Sn replacing As in AlAs8Ga7 (No. 216) (ordered alloy, 16e Wyckoff site, 4-fold Ga coordination, average bond length 2.46 Å) was studied in r2SCAN with HSE06 band edges (remark: this method missed its lab check), where its highest stable charge equals 0.00 e and its lowest stable charge equals -1 e.
Within r²SCAN, antipolar orthorhombic (Pbca) ZrO2 with La on 6.25% of the cation sites and Ta on 6.25% of the cation sites (clamped to the polar phase's (001) plane at 0% biaxial strain, in its own lowest orientation, one quasi-random Zr28La2Ta2O64 cell) (remark: not checked against measurements) is found to have a shortest edge of the pseudocubic cell of 5.079 Å, a middle edge of the pseudocubic cell of 5.108 Å and a longest edge of the pseudocubic cell of 5.309 Å.